Simulation summary

r²SCAN+U run on BiFePtO₆ (No. 163) finished: magnetic moment = 0.00 μB/atom
r²SCAN+U run on K₃U₂ZrO₉ (No. 156) finished: magnetic moment = 0.07 μB/atom
r²SCAN+rVV10 run on CuSe2O5 (C2/c) finished: magnetic moment = 0.00 μB/atom
r²SCAN+U run on CuNiO₂ (No. 12) finished: magnetic moment = 0.00 μB/atom
r²SCAN+U run on ilmenite-type NiMnO₃ (No. 148) finished: magnetic moment = 0.20 μB/atom; vs observed: saturation moment per atom 0.152 μB (0 K)
r²SCAN run on ZnMnCr4S8 (F-43m) finished: magnetic moment = 0.50 μB/atom
r²SCAN run on La2Bi7O14 (P1) finished: magnetic moment = 0.00 μB/atom
r²SCAN run on SrCa₂CuF₈ (No. 2) finished: magnetic moment = 0.08 μB/atom